Computed values

* InGaZnO4 (amorphous, quench rate = 3 K/ps), Ga atom (bonded to 4 O; 2.40 Å from the defect) at interstitial H (charge +1; as a hydroxyl; nearest metals Zn at 2.3 Å, Ga at 2.4 Å, In at 2.5 Å, In at 2.8 Å and Zn at 3.0 Å): r2SCAN meta-GGA (remark: such values missed their lab check; a learned potential made the glass; includes a lasting rearrangement of the glass) ⁷¹Ga quadrupolar coupling constant C_Q -20.7 MHz, asymmetry η_Q of the quadrupole coupling tensor 0.51